DFT results

According to LDA, the (110) surface of zinc-blende CdS (F-43m) (10.3 Å film) has a surface energy γ of 0.61 J/m2.
At the r2SCAN level, a neutral vacancy on the O sublattice (site 1 of 4) in lithium copper aluminum oxide LiCu<sub>3</sub>Al<sub>4</sub>O<sub>8</sub> (C2) (32-atom cell, from the pure elements) (remark: doubtful: it includes the strain energy of another functional's geometry) shows an E<sub>f</sub> of 4.61 eV.
Measurements on Co (Fm-3m) find a saturation moment per atom of 1.7 μB (fcc, approximate value). According to PBEsol, fcc Co has a magnetic moment of 1.60 μB/atom.
According to PET-OMat-S+D3(BJ) (machine-learned potential), a 2D form of monoclinic aluminum trichloride (C2/m) (2 layers thick) has a cleaving energy of 0.19 J/m2.
At the PBE+D3(BJ) level, a Se atom occupying an I lattice site (2-fold site) in a sheet of TeI (1 in 16) shows an a-axis lattice constant of 7.974 Å, a unit cell dimension b of 9.816 Å, a geometric thickness (center to center of the outermost atoms) of 5.034 Å, an average distance from the dopant site to its 2 nearest neighbors of 2.735 Å and a ΔA<sub>atom</sub>/A<sub>atom</sub> of -1.469 %.
At the PBE+D3(BJ) level, a Zn atom occupying an In lattice site in β-InSe (1 in 16) (remark: doubtful) shows a total spin magnetic moment of the cell of 0.174 μ_B and a maximum local spin moment of 0.012 μ_B.
At the AM05 level, a neutral single vacancy (site 2 of 2) in dhcp Al (48-atom cell, from the pure elements) shows an E<sub>f</sub> of 0.83 eV.
At the revTPSS level, a neutral Nb-on-Ta antisite in TaNb2N3 (P-62m) (36-atom cell) shows a near-Fermi-level density of states (DOS, window half-width ≈ 0.4 eV) of 0.095 states/eV per atom.